Simulation summary

Crystal  Space group  System  Functional  Remark  Result
scandium molybdenum oxide Sc2Mo3O12  Pbcn  molybdenum on the scandium site  r²SCAN with HSE06 band edges  further charges may be stable  emission linewidth at 300 K for electron capture by the +2 charge state 0.60 eV
La3TlC  Pm-3m  (110) surface, ending in half a plane of La over LaTlC  r2SCAN  -  mean of the two principal surface stresses (tension positive) 1.1 N/m
barium lanthanum iron oxide Ba2LaFe3O9  P-3m1  (10-11) surface plane, top layer half a layer of FeO2, then BaO  r2SCAN  -  vacuum work function 4.0 eV
tantalum oxide TaO2  P21/c  (100) surface plane, top layer O, then Ta, from the bulk band edges  r2SCAN  -  CBM depth below vacuum 4.1 eV
Ga1.917Ag0.083O3  C2/m  random alloy  r2SCAN  -  average first-neighbour Ga–O interatomic distance 1.93 Å; average first-neighbour Ag–O interatomic distance 2.15 Å
D03 AlCu3  -  dilute Zr impurity  r2SCAN  it replaces Al  heat of solution ΔH_sol at the solubility limit 1.60 eV; solute-induced volume change 9.5 Å³ per solute atom
intermetallic Zr2Cu2In  P42/mnm  neutral indium vacancy, In-rich conditions  r2SCAN  ends as Cu on In's site beside a vacancy of Cu  formation energy before geometry optimization 3.59 eV; Δμ_tot 0.5 μ_B
bismuth indium sulfide Bi3In3S8  R-3m  (0001) surface plane, top layer half a layer of In, then In and 4 S  r²SCAN+rVV10  -  mean of the two principal surface stresses (tension positive) 1.0 N/m